Computed values

formula; space group; method; result
LaIn2Ge; P4mm; r2SCAN; "mean Bader effective charge Q_B of La 1.41 e; mean Bader effective charge Q_B of In -0.17 e; mean Bader effective charge Q_B of Ge -1.07 e"
HfZr₃Sb₂P₂; P3m1, trigonal; r2SCAN; E_f -1.24 eV/atom